Simulation summary

With LAK on r2SCAN geometries, we obtain for an O atom (bonded to 2 In and 2 Zn; 2.60 Å from the defect) at an O vacancy holding two H (charge 0; as two H on metals; the missing O was bonded to 4 In; nearest metals In at 2.1 Å, In at 2.3 Å, In at 2.4 Å, In at 2.8 Å and Zn at 3.7 Å) in non-crystalline In-Zn oxide of metal composition In:Zn = 2:1 (remark: such values missed their lab check; a learned potential made the glass) a C_Q(¹⁷O) of 2.96 MHz.
Calculations on an O atom (bonded to 2 In and 1 Ga; 2.90 Å from the defect) at an O vacancy (charge 0; the missing O was bonded to 2 In and 1 Ga; nearest metals Ga at 1.5 Å, In at 1.8 Å, In at 2.3 Å, Ga at 3.4 Å and Ga at 3.4 Å) in non-crystalline In-Ga oxide of metal composition In:Ga = 1:2 with HSE06 on r2SCAN geometries (remark: such values missed their lab check; a learned potential made the glass) yield a C_Q(¹⁷O) of 5.29 MHz.